First-principles data

At the r2SCAN+D3(BJ) level, monoclinic ordered Ga₂Se₁.₅Te₁.₅ (Cm, No. 8) shows a hole conductivity effective mass (directional harmonic mean) of 0.280 m0.

According to N12, rhombohedral CsNaPdH₂ (R3m, No. 160) has a hole conductivity effective mass (directional harmonic mean) of 2.107 m0.

At the AM05+U level, orthorhombic BeZn₃SeTe₃ (Amm2, No. 38) shows a hole conductivity effective mass (directional harmonic mean) of 0.268 m0.

According to r2SCAN+D3(BJ), phase III KNO₃ (+1% biaxial strain in the (10-10) plane) (remark: doubtful) has a hole conductivity effective mass (directional harmonic mean) of 3.412 m0.